First-principles data

compound	symmetry	system	theory	calculated smallest direct gap [eV]	lab value
trigonal TlPbCsCl6	P312, No. 149	+2% equibiaxial strain in (11-20)	GGA-PBEsol	2.187	-
tetragonal ordered Rb0.5Li0.5Cl	P4/nmm, No. 129	[001] axis strained uniaxially by +1.6%	PBEsol+D3(BJ)	4.996	-
PdF2-type magnesium fluoride	-	-	HSE	9.438	MgF2 (P42/mnm): optical gap = 11.8 eV (single crystal, approximate one-photon absorption edge)
rhombohedral Ga4CdP4Se	R3m, No. 160	+1% [0001] uniaxial strain, lateral dimensions fixed	GW (G0W0 from PBE)	1.975	-